H_i near the interfaces of HfO₂ with a SiO₂ interlayer on Si(001), SiO₂ on the top face of Si(001), in the amorphous SiO₂ 1.3 Å from interface 1, 1-fold Si-coordinated at charge +1, 1-fold at charge -1 / HISS (remark: one site in one model; a metastable level in HSE06; its rebonding leaves an atom further out short of a bond; the same calculation in HSE06 missed its lab check) / thermodynamic charge-state transition energy (0/-1) from the top of the silicon valence band: 0.32 eV
a Si vacancy with added H near the interface of Si3N4 on Si(001), 1.2 Å into the Si from interface 1 / DFT-HSE06 (remark: one site in one model; one charge is only metastable; this method missed its lab check) / thermodynamic charge-state transition energy (-2/-3) from the top of the silicon valence band: 2.56 eV
near-interface Au_Si in the SiO₂/Si(001) system, 3.6 Å from interface 1 on the Si side / DFT-HSE06 (remark: one site in one model) / thermodynamic charge-state transition energy (+1/0) from the top of the silicon valence band: 0.06 eV / thermodynamic charge-state transition energy (0/-1) from the top of the silicon valence band: 0.47 eV
Si-site P complexed with H in the vicinity of the Si(001)–Si₄O₅N₂ interface, 3.5 Å from interface 1 on the Si side / DFT-HSE06 (remark: one site in one model; a metastable level; its depth differs with its charge; this method missed its lab check) / thermodynamic charge-state transition energy (+2/+1) from the top of the silicon valence band: 0.73 eV